DFT results

Crystal, Symmetry, Case, Theory, Remark, Result
SrFeCoSi2, I-4m2, -, HISS, -, density of states N(E) averaged over approximately EF ± 0.2 eV 0.347 states/eV per atom
Co2PtNi3 (0001), R-3m, t_film = 6.2 Å, HSE06, -, density of states N(E) averaged over approximately EF ± 0.2 eV 0.251 states/eV per atom
Pt8Ge, I4/mmm, "(110) surface, 11.7 Å film", HSE06, -, density of states N(E) averaged over approximately EF ± 0.2 eV 0.756 states/eV per atom
Co2Sb3, R-3c, -, r²SCAN+rVV10, -, density of states N(E) averaged over approximately EF ± 0.2 eV 0.778 states/eV per atom
LaYAgCu, -, "(110)-oriented film, thickness: approx. 8 Å", HSE06, -, density of states N(E) averaged over approximately EF ± 0.2 eV 0.639 states/eV per atom
Cu3Sn, -, "(0001)-oriented film, thickness: approx. 8 Å", LDA, -, density of states N(E) averaged over approximately EF ± 0.2 eV 0.279 states/eV per atom
W6Mo, I4/mmm, -, TASK, -, density of states N(E) averaged over approximately EF ± 0.2 eV 0.409 states/eV per atom
CaNbRh2, P4/mmm, -, PBEsol, -, density of states N(E) averaged over approximately EF ± 0.2 eV 0.878 states/eV per atom; ⟨vF⟩ 2.661 10⁵ m/s
SrPtCuAs2 (100), P4/nmm, t_film = 8.7 Å, r²SCAN+SOC, -, density of states N(E) averaged over approximately EF ± 0.2 eV 0.356 states/eV per atom
CrRuIrGa, F-43m, "(110) surface, 8.4 Å film", r2SCAN, not the ground state; doubtful, density of states N(E) averaged over approximately EF ± 0.2 eV 0.487 states/eV per atom; spin polarization ratio near the Fermi energy 17.86 %; highest spin magnetic moment among all atomic sites 2.909 μB
VNi2Ge (010), P21/m, t_film = 5.7 Å, r²SCAN-L, -, density of states N(E) averaged over approximately EF ± 0.2 eV 1.046 states/eV per atom
Y2PtSi (001), P21/m, t_film = 21.9 Å, HSEsol+SOC, -, density of states N(E) averaged over approximately EF ± 0.2 eV 0.252 states/eV per atom
CaHf4Zn5 (110), P4/mmm, t_film = 9.4 Å, HSEsol, -, density of states N(E) averaged over approximately EF ± 0.2 eV 0.490 states/eV per atom
CuIn3 (010), P21/m, t_film = 3.9 Å, HSEsol, doubtful, density of states N(E) averaged over approximately EF ± 0.2 eV 0.762 states/eV per atom
Au2Cu3, -, "(001)-oriented film, ca. 15 Å thick, outermost gold exchanged for silver", HSE06, -, density of states N(E) averaged over approximately EF ± 0.2 eV 0.211 states/eV per atom
LaAu3Al3, -, "(100)-oriented film, ca. 9 Å thick, in the ordered crystal's own setting", HISS, -, density of states N(E) averaged over approximately EF ± 0.2 eV 0.345 states/eV per atom
Sc2CrC2 (001), C2/m, t_film = 22.0 Å, PBEsol, -, density of states N(E) averaged over approximately EF ± 0.2 eV 0.624 states/eV per atom
Ni4Cu5 (101), I4/mmm, t_film = 9.5 Å, r²SCAN+rVV10, -, density of states N(E) averaged over approximately EF ± 0.2 eV 0.752 states/eV per atom; spin polarization ratio near the Fermi energy -51.41 %; highest spin magnetic moment among all atomic sites 0.783 μB
PdAu6In2 (010), C2/m, t_film = 8.2 Å, optB88-vdW, doubtful, density of states N(E) averaged over approximately EF ± 0.2 eV 0.312 states/eV per atom
CoPdNi3, Cm, -, PBEsol, -, density of states N(E) averaged over approximately EF ± 0.2 eV 1.303 states/eV per atom; spin polarization ratio near the Fermi energy -76.09 %; Hill-averaged shear modulus GH 96.34 GPa; Hill-averaged Young's modulus 252.6 GPa; highest spin magnetic moment among all atomic sites 1.844 μB; Hill-averaged Poisson ratio 0.311
L12 Pt3In, -, -, r2SCAN, -, density of states N(E) averaged over approximately EF ± 0.2 eV 0.732 states/eV per atom; ⟨vF⟩ 4.147 10⁵ m/s
Ag7Cu2 (10-11), R-3, t_film = 8.3 Å, HISS, -, density of states N(E) averaged over approximately EF ± 0.2 eV 0.228 states/eV per atom
CoCu2Al2 (110), I4mm, t_film = 8.4 Å, vdW-DF2, -, density of states N(E) averaged over approximately EF ± 0.2 eV 0.620 states/eV per atom; spin polarization ratio near the Fermi energy -19.19 %; highest spin magnetic moment among all atomic sites 0.750 μB
YTi2Co3 (110), P4/mmm, t_film = 10.5 Å, r2SCAN, -, density of states N(E) averaged over approximately EF ± 0.2 eV 0.899 states/eV per atom